At the DFT-PBEsol level, a (001)-oriented surface of niningerite (MgS) (slab thickness = 12.9 Å) shows a specific surface energy of 0.50 J/m^2.
At the PET-MAD-S 1.6 (machine-learned potential) level, MgO₆Ta₂ (001) [P4₂/mnm] (slab thickness = 9.2 Å) shows a specific surface energy of 2.15 J/m^2.
According to RPBE, CoNiRu (001) [P2₁/m] (slab thickness = 12.3 Å) (remark: doubtful: it includes the strain energy of another functional's geometry) has a specific surface energy of 2.31 J/m^2.
At the DFT-PBEsol level, rhombohedral CNi₃ (10-10) (slab thickness = 6.5 Å) shows a specific surface energy of 2.49 J/m^2.
According to DFT-r2SCAN, HfN₂Ti (110) [P4/mmm] (slab thickness = 8.7 Å) (remark: doubtful: it includes the strain energy of another functional's geometry) has a specific surface energy of 1.54 J/m^2.
According to DFT-PBE, In₃Mg (100) [I4/mmm] (slab thickness = 6.9 Å) has a specific surface energy of 0.45 J/m^2.
At the DFT-r2SCAN level, Cd₅SeTe₄ (11-20) [R3m] (slab thickness = 6.9 Å) (remark: doubtful: it includes the strain energy of another functional's geometry) shows a specific surface energy of 0.29 J/m^2.
At the DFT-PBE level, Au₂Ca₂Pb (100) [P4/mbm] (slab thickness = 7.8 Å) shows a specific surface energy of 0.92 J/m^2.
According to PET-OMAD-S (machine-learned potential), CSiTi₂ (100) [Imm2] (slab thickness = 5.9 Å) has a specific surface energy of 2.32 J/m^2.
At the PET-OMat-S (machine-learned potential) level, O₄SiSn (100) [P-42₁m] (slab thickness = 4.4 Å) shows a specific surface energy of 0.25 J/m^2.
Experimentally, CdO (Fm-3m) has a mean surface energy of 0.5 J/m² (rough surface enthalpy from heat of dissolution of powder, heat of solution calorimetry). At the DFT-PBEsol level, CdO (110) [F-43m] (slab thickness = 7.2 Å) shows a specific surface energy of 0.81 J/m^2.
At the revPBE+D3(BJ) level, MgO₂Zn (010) [Pmmn] (slab thickness = 8.5 Å) (remark: doubtful: it includes the strain energy of another functional's geometry) shows a specific surface energy of 1.54 J/m^2.
As measured, K (bcc, Im-3m) has a mean surface energy of 0.149 J/m². According to DFT-r2SCAN, bcc K (110) (slab thickness = 14.9 Å) (remark: doubtful: it includes the strain energy of another functional's geometry) has a specific surface energy of 0.12 J/m^2.
According to DFT-PBEsol, C₃HfTa₂ (10-10) [P-3m1] (slab thickness = 11.0 Å) has a specific surface energy of 4.09 J/m^2.
At the DFT-PBE level, the (11-20) surface of NbTiN2 [P3m1] (6.4 Å film) shows a specific surface energy of 1.29 J/m^2.
According to DFT-r2SCAN, Al₂Ba₃Si₂ (010) [Immm] (slab thickness = 5.1 Å) (remark: doubtful: it includes the strain energy of another functional's geometry) has a specific surface energy of 0.66 J/m^2.